DFT results

Task: estimate the WC result for the (100) surface plane of LaCuAlSi2 [#119] (8.1 Å film).
Answer: work function 3.56 eV